Computed values

Task: estimate the DFT (r2SCAN) result for an orthorhombic strontium hafnate(101) slab in No. 62.
Answer: surface formation energy 1.33 J/m^2

Q: What does r²SCAN+rVV10 give for the (111) surface of half-Heusler LiMgBi in F-43m (remark: may be polar)?
A: The surface formation energy is 0.58 J/m^2.